Computed values

## hydroxylated monoclinic ZrO$_2$(-111) with 4.5 bridging OH nm⁻², reaction [C4H10O3P]H* + Ru(EtCp)2 → [C4H10O3P]Ru(EtCp)* + EtCpH (Ru(EtCp)2 = bis(ethylcyclopentadienyl)ruthenium) at a full inhibitor layer of butylphosphonic acid (bound by BuPO3H2 + OH* → PC4H10O3* + H2O; 4.5 per nm²), less one molecule per cell,, at a gas pressure of 10 Pa, in a 1.33 nm² simulation cell
transition-state theory on rev-vdW-DF2//r2SCAN+rVV10 results
remark: not checked against measurements; from a constrained structure, not a true saddle; the reference layer relaxed to a lower form; with estimated vibrations
log10 of the net rate per site in s⁻¹, ignoring competing reactions (150 °C): -25.9
log10 of the net rate per site in s⁻¹, ignoring competing reactions (250 °C): -21.3
log10 of the net rate per site in s⁻¹, ignoring competing reactions (350 °C): -18.2